Calculated properties

Task: estimate the MACE-MPA-0 (machine-learned potential) result for MgNb2S6 in C2/m (remark: doubtful: it relaxed to a cell whose proportions differ from the given one's by over 8%).
Answer: shear modulus (Hill average) 9.11 GPa, Young's modulus (Hill average) 23.83 GPa, Poisson's ratio (Hill average) 0.308, longitudinal speed of sound in a polycrystal 3.388 km/s, transverse speed of sound in a polycrystal 1.786 km/s and elastic Debye temperature 200.7 K

Task: estimate the HSE06+D3(BJ) result for W2MoS6 in Cm (+1.2% biaxial strain in the (001) plane).
Answer: calculated smallest direct gap 2.000 eV, energy relative to the unstrained cell 2.686 meV/atom and mean in-plane stress, positive in tension 2.094 GPa